{"compound": "an adlayer of C6H6 on Si-terminated C54-TiSi2(111)", "system": "1.36 nm² cell", "method": "rev-vdW-DF2", "work function for an areal density of 2.9 adsorbates per nm² [eV]": 4.37, "mean Bader charge per adsorbate at 2.9 per nm² [e]": -0.03}